First-principles data

DFT (r2SCAN) predicts that the (101̄) face of Wadsley–Roth Nb₁₂WO₃₃ (outermost layer O, subsurface half a plane of Nb, half a plane of O, O (out of 3 O), half a plane of Nb, 2 O (out of 3 O), half a plane of O, half a plane of Nb and O) has an occupied surface-state energy relative to the VBM of 0.72 eV and an azimuthally averaged tensile surface stress of 2.3 N/m.
DFT (r2SCAN) gives the (101̄0) face of Hf₃Ti₃NiSb₂ (P6̄2m) (outermost layer Hf, subsurface Sb) a work function of 4.05 eV.
r2SCAN with HSE06 band edges predicts that Er on Al's site in Al2CS (P-4m2) (in the growth that favours it most) has a formation energy with the Fermi level at midgap of 2.61 eV.
hybrid DFT (HSE06) gives a native O interstitial in rhombohedral lanthanum oxide fluoride (remark: further charges may be stable) an E(0/−2) - E_VBM of 2.38 eV and an E_CBM - E(0/−2) of 3.47 eV.